First-principles data

Crystal  Case  Theory  Remark  Result
the reaction Ru(C6H6)(chd)* → Ru(cyclo[CCHCHCHCHCH])(chd)* + H* on Al/Ru-terminated RuAl(110)  chd: 1,3-cyclohexadiene  harmonic transition-state theory on rev-vdW-DF2  this method missed its lab check on barriers; an adsorbate's ring lies on the surface, and has nearly left its metal  lg(k$_{rev}$/s⁻¹) at 300 °C, site-normalised, unit coverages -10.3
CO dissociation (CO* → C* + O*) on Mo(110) with atomic fluorine preadsorbed at 10.7 nm⁻²  surface cell area 1.12 nm²  harmonic transition-state theory on r2SCAN+rVV10//rev-vdW-DF2  the same calculation in rev-vdW-DF2 missed its lab check on clean surfaces' barriers; the layer has a lower arrangement that the search missed  lg(k$_{rev}$/s⁻¹) at 300 °C, site-normalised, unit coverages -13.9
MoSi$_{2}$(110) surface step SiCl$_{3}$N(CH$_{3}$)$_{2}$(a) → SiCl$_{2}$N(CH$_{3}$)$_{2}$(a) + Cl(a) (tetragonal phase, Mo/Si-terminated)  -  harmonic transition-state theory on RPBE//rev-vdW-DF2  no saddle was found on the path  lg(k$_{rev}$/s⁻¹) at 300 °C, site-normalised, unit coverages 4.9; log10 of the reaction probability per incident gas molecule at 300 °C -7.1
the reaction Si3H8* → SiH3SiH2SiH2* + H* on Co/Si-terminated CoSi(100) precovered with 3.2 Me-amd per nm²  1.56 nm² cell, Me-amd: N,N'-dimethylacetamidinate  harmonic transition-state theory on rev-vdW-DF2  this method missed its lab check on clean surfaces' barriers; the layer rearranges into a lower form than its reference; the layer has a lower arrangement that the search missed  lg(k$_{rev}$/s⁻¹) at 300 °C, site-normalised, unit coverages 6.0
the reaction Si2H6* + Cl* → SiH3SiH2* + HCl* on Si-terminated PtSi(011) (axes b < a < c) precovered with 6.3 Cl per nm²  1.58 nm² cell  harmonic transition-state theory on rev-vdW-DF2  this method missed its lab check on clean surfaces' barriers; the barrier may be too high, as the path starts above the reactants' lowest state; the surface itself rearranges; the layer rearranges into a higher form than its reference, and a lower one may exist  lg(k$_{rev}$/s⁻¹) at 300 °C, site-normalised, unit coverages 0.5
reaction Al(C2H5)2(acac)* → Al(C2H5)(acac)* + C2H5* on Al/Cu-terminated θ-CuAl2(101)  acac: acetylacetonate  harmonic transition-state theory on RPBE//rev-vdW-DF2  the saddle has no imaginary mode on a rigid slab; the surface itself rearranges; the barrier may be too low, as DFT didn't follow the whole path; the barrier may be far too high, as the path may not begin at the reactant's lowest pose  lg(k$_{rev}$/s⁻¹) at 300 °C, site-normalised, unit coverages -3.5; log10 of the reaction probability per incident gas molecule at 300 °C -24.1
the reaction RhCl(PF3)2* → RhCl(PF3)* + PF3* on Rh(100)  -  harmonic transition-state theory on optB88-vdW//rev-vdW-DF2  the same calculation in rev-vdW-DF2 missed its lab check on barriers; it probably has a faster way to split  lg(k$_{rev}$/s⁻¹) at 300 °C, site-normalised, unit coverages 9.7; log10 of the reaction probability per incident gas molecule at 300 °C 0.0
breakdown of CH$_{3}$C already adsorbed on Al/Co-terminated CoAl(110) into CH$_{3}$* and adsorbed C  -  harmonic transition-state theory on rev-vdW-DF2  this method missed its lab check on barriers  lg(k$_{rev}$/s⁻¹) at 300 °C, site-normalised, unit coverages 3.1
N(CH$_{3}$)$_{2}$(ads) → CH$_{3}$NCH$_{2}$(ads) + H(ads) on NbSi$_{2}$(10$\bar{1}$2) (Si termination, N precoverage 5.9 nm⁻²)  surface cell area 1.53 nm²  harmonic transition-state theory on RPBE//rev-vdW-DF2  the surface itself rearranges; the layer rearranges into a lower form than its reference; the layer has a lower arrangement that the search missed; the barrier may be too low, as DFT didn't follow the whole path  lg(k$_{rev}$/s⁻¹) at 300 °C, site-normalised, unit coverages 5.4
reaction Ru(C6H6)(chd)* + O* → Ru(cyclo[CH2CHCHCHCHCH])(C6H6)* + OH* on Ru(0001)  chd: 1,3-cyclohexadiene  harmonic transition-state theory on optB88-vdW//rev-vdW-DF2  the same calculation in rev-vdW-DF2 missed its lab check on barriers; an adsorbate's ring lies on the surface, and has nearly left its metal  lg(k$_{rev}$/s⁻¹) at 300 °C, site-normalised, unit coverages -17.4
chlorine transfer to the surface (SiH$_{3}$Cl* → SiH$_{3}$* + Cl*) on Si-terminated C54-TiSi$_{2}$(111) with an initial I adatom density of 5.9 nm⁻²  surface cell area 1.36 nm²  harmonic transition-state theory on rev-vdW-DF2  this method missed its lab check on clean surfaces' barriers; the surface itself rearranges; the layer has a lower arrangement that the search missed; the path may rise further; only an estimate, as no saddle converged  lg(k$_{rev}$/s⁻¹) at 300 °C, site-normalised, unit coverages 4.9
elementary step CCHCHCHCHC* → CCHCHCHCC* + H* on N-covered Ir(111) with 3.9 preadsorbed N atoms per nm²  surface cell area 1.03 nm²  harmonic transition-state theory on r2SCAN+rVV10//rev-vdW-DF2  the same calculation in rev-vdW-DF2 missed its lab check on clean surfaces' barriers  lg(k$_{rev}$/s⁻¹) at 300 °C, site-normalised, unit coverages 2.3
elementary step SiH$_{3}$Cl* → SiH$_{2}$Cl* + H* on TaSi$_{2}$(10$\bar{1}$2) (Si termination) with CH$_{3}$ pre-adsorbed at 7.9 per nm²  surface cell area 1.53 nm²  harmonic transition-state theory on optB88-vdW//rev-vdW-DF2  the same calculation in rev-vdW-DF2 missed its lab check on clean surfaces' barriers; the surface itself rearranges; the layer has a lower arrangement that the search missed  lg(k$_{rev}$/s⁻¹) at 300 °C, site-normalised, unit coverages 2.8
the reaction CHCHC* → CHC* + CH* on Ru/Si-terminated CsCl-type RuSi(110) precovered with 14.4 Si per nm²  0.97 nm² cell  harmonic transition-state theory on rev-vdW-DF2  this method missed its lab check on clean surfaces' barriers; the surface itself rearranges; an adsorbed state may be short-lived; the barrier may be far too high, as the path may not begin at the reactant's lowest pose; the products may have a lower form, or attract  lg(k$_{rev}$/s⁻¹) at 300 °C, site-normalised, unit coverages -4.0
formation of Mo(PF$_{3}$)$_{3}$* and N* from MoN(PF$_{3}$)$_{3}$* on the Mo/N-terminated β-Mo$_{2}$N(001) slab  -  harmonic transition-state theory on optB88-vdW//rev-vdW-DF2  the same calculation in rev-vdW-DF2 missed its lab check on barriers  lg(k$_{rev}$/s⁻¹) at 300 °C, site-normalised, unit coverages 8.3
SiH$_{3}$Cl(ads) → SiH$_{3}$(ads) + Cl(ads) over EtCp-precovered (1.9 per nm²) Ni/Si-terminated NiSi(111)  surface cell area 1.54 nm²  harmonic transition-state theory on r2SCAN+rVV10//rev-vdW-DF2  the same calculation in rev-vdW-DF2 missed its lab check on clean surfaces' barriers  lg(k$_{rev}$/s⁻¹) at 300 °C, site-normalised, unit coverages -1.2; log₁₀ of the reaction probability per gas-surface collision at 300 °C, without blocking by the layer -0.3
*Hf(NH$_{3}$)Br → *Hf(NH$_{3}$) + *Br on the Hf/N-terminated HfN(100) facet  -  harmonic transition-state theory on RPBE//rev-vdW-DF2  a lower minimum than the products' lies just after the saddle  lg(k$_{rev}$/s⁻¹) at 300 °C, site-normalised, unit coverages 11.4
the reaction Si2H6* → SiH3SiH2* + H* on Si-terminated CoSi2(111) precovered with 5.4 Co per nm²  1.12 nm² cell  harmonic transition-state theory on optB88-vdW//rev-vdW-DF2  the same calculation in rev-vdW-DF2 missed its lab check on clean surfaces' barriers; no saddle was found on the path; may be too fast, as any rise to the separated fragments isn't counted; a reactant or product has no intact minimum  lg(k$_{rev}$/s⁻¹) at 300 °C, site-normalised, unit coverages 9.8
reaction Hf(cyclo[CCHCHCHCH])(CH3)2(Cp)* → Hf(CH3)2(Cp)* + cyclo[CCHCHCHCH]* on Si-terminated HfSi(210) (axes b < c < a)  -  harmonic transition-state theory on rev-vdW-DF2  this method missed its lab check on barriers  lg(k$_{rev}$/s⁻¹) at 300 °C, site-normalised, unit coverages -1.3
the reaction Pt(CH3)2(Cp)* → Pt(CH3)2* + (Cp)* on Pt(111)  -  harmonic transition-state theory on RPBE//rev-vdW-DF2  -  lg(k$_{rev}$/s⁻¹) at 300 °C, site-normalised, unit coverages 4.9
reaction SiH$_{3}$Cl* → SiH$_{2}$Cl* + H* on Ni-terminated δ-Ni$_{2}$Si(100) (axes b < a < c) precovered with 5.7 Cl per nm²  surface cell area 1.05 nm²  harmonic transition-state theory on RPBE//rev-vdW-DF2  the barrier may be too high, as the path starts above the reactants' lowest state  lg(k$_{rev}$/s⁻¹) at 300 °C, site-normalised, unit coverages 7.8; log₁₀ of the reaction probability per gas-surface collision at 300 °C, without blocking by the layer -4.3
the reaction Ta(NH)I3* → TaNI3* + H* on N-terminated ε-TaN(10-11)  -  harmonic transition-state theory on rev-vdW-DF2  this method missed its lab check on barriers; further bonds break past the saddle  lg(k$_{rev}$/s⁻¹) at 300 °C, site-normalised, unit coverages -13.9